Computed values

When Ba2IrZnN [P4/mmm] (-2% uniaxial strain along [110]) is calculated with MACE-MPA-0 (machine-learned potential), the volume is 27 Å³/atom.
We ran MACE-MPA-0 (machine-learned potential) on CaMgGe2Al [I-4m2] and found that its shear modulus (Hill average) is 9.10 GPa, its Young's modulus (Hill average) is 25.69 GPa, its elastic constant C11 is 87.12 GPa, its elastic constant C12 is 26.67 GPa, its elastic constant C13 is 32.14 GPa and its elastic constant C33 is 81.49 GPa.